DFT results

1. TeSeO6 (space group R32, no. 155), 2:2 superlattice: r2SCAN hole effective mass (harmonic mean over directions) 2.331 m_0
2. ordered BaLuAgSe0.5S2.5 (space group Cm, no. 8): PBEsol hole effective mass (harmonic mean over directions) 0.455 m_0, G_VRH 30.34 GPa, isotropic Young's modulus in the Voigt–Reuss–Hill (VRH) scheme 78.49 GPa, ν (Hill average) 0.294, isotropic aggregate V_P 4.045 km/s
3. InAcSrO4 (space group I4mm, no. 107): HLE16 (remark: doubtful) hole effective mass (harmonic mean over directions) 2.475 m_0
4. AgMg2GaS4 (space group I-42m): PBEsol (remark: doubtful) hole effective mass (harmonic mean over directions) 2.041 m_0
5. TlIrTiMg (space group F-43m, no. 216): r2SCAN hole effective mass (harmonic mean over directions) 0.587 m_0
6. Sc2AgAsSe2 (space group I-4m2, no. 119): r²SCAN+SOC hole effective mass (harmonic mean over directions) 1.009 m_0
7. TiSiN2O (space group Cc, no. 9): mBJ hole effective mass (harmonic mean over directions) 2.672 m_0
8. Al2S2Se (space group Imm2): PBEsol+D3(BJ) hole effective mass (harmonic mean over directions) 0.795 m_0
9. RbCu3OSe (space group P3m1): r2SCAN hole effective mass (harmonic mean over directions) 0.760 m_0
10. MgLiKO2 (space group C2/m, no. 12): r2SCAN (remark: doubtful) hole effective mass (harmonic mean over directions) 2.876 m_0
11. BaRaZrSnO6 (space group F-43m): r2SCAN (remark: doubtful) hole effective mass (harmonic mean over directions) 1.274 m_0
12. ordered In0.75Al0.25As0.5Sb0.5 (space group Cmm2, no. 35): mBJ hole effective mass (harmonic mean over directions) 0.140 m_0